DFT results

O vacancy near where SiO2 meets the (11-20) face of 4H-SiC, a-SiO2 side, 3.0 Å from interface 2, site with 2 Si nearest neighbors
functional: TASK
remark: one site in one model; one charge is only metastable; the same calculation in HSE06 missed its lab check
transition level above valence band of 4H-SiC (+2/0): -0.17 eV
transition level above valence band of 4H-SiC (+1/0): -0.66 eV